First-principles data

With DFT-r2SCAN, we obtain for Co2RuSi2 (I4/mmm) an E_f of -0.04 eV atom⁻¹.

Calculations on CuCd2GaTe4 (I-42m, tetragonal) with SevenNet-0 (machine-learned potential) yield an E_f of -0.38 eV atom⁻¹.

With r2SCAN+D3(BJ)-ATM, we obtain for Ga3P2As (C222, orthorhombic) (remark: doubtful: it includes the strain energy of another functional's geometry) an E_f of -0.49 eV atom⁻¹.

With r2SCAN+SOC, we obtain for Mg2Cd5S7 (R3m, rhombohedral) (remark: doubtful: it includes the strain energy of another functional's geometry) an E_f of -1.06 eV atom⁻¹.

Calculations on CsZnBiBr6 (P312, trigonal) with DFT-r2SCAN yield an E_f of -1.28 eV atom⁻¹.

With DFT-r2SCAN, we obtain for Ga4P2BiSb (P-4m2) an E_f of -0.22 eV atom⁻¹.

With SCAN, we obtain for NiSe6Br2 (P-1, triclinic) (remark: doubtful: it includes the strain energy of another functional's geometry) an E_f of -0.20 eV atom⁻¹.

Calculations on Ge3Si2C3 (Fmm2) with DFT-HSE06 yield an E_f of 0.33 eV atom⁻¹.

Calculations on AgZrTa (Cmme) with DFT-r2SCAN yield an E_f of 0.04 eV atom⁻¹.

With optB88-vdW, we obtain for Sr2OS (R-3m, rhombohedral) an E_f of -2.86 eV atom⁻¹.

Calculations on Sc2GeTe4 (R-3m, rhombohedral) with SCAN (remark: doubtful: it includes the strain energy of another functional's geometry) yield an E_f of -0.32 eV atom⁻¹.

With MACE-MPA-0 (machine-learned potential), we obtain for Na2Li2ZrO4 (C2/m, monoclinic) an E_f of -2.38 eV atom⁻¹.